## TaNbPd6 (P21/m), at 8 GPa
DFT-PBEsol results
electronic DOS in a window of about ±0.4 eV centered on the Fermi energy: 0.537 states/eV per atom

## orthorhombic NbVReMoB4 (Amm2), biaxially strained by +1% in the (100) plane, cell otherwise fixed
DFT-PBEsol results
electronic DOS in a window of about ±0.4 eV centered on the Fermi energy: 0.449 states/eV per atom
strain energy Es: 4.511 meV/atom
direction-averaged in-plane stress σip (positive for tension): 7.146 GPa